DFT results

HSE06 predicts that Ni(Si) in diamond cubic Si (Fd-3m) (charge +1, spin 1/2, about C3v symmetry, nucleus: Si with 4 Si at 2.36 Å, 7.64 Å from the atom with the most spin, mean of 3 alike) (remark: sensitive to the k-mesh; the isotropic part lacks core polarization) has an eigenvalue of A(²⁹Si) closest to zero of -2.57 MHz, a ²⁹Si A-tensor principal component of second-largest magnitude of -2.76 MHz and a ²⁹Si principal hyperfine coupling constant of largest magnitude of -6.61 MHz.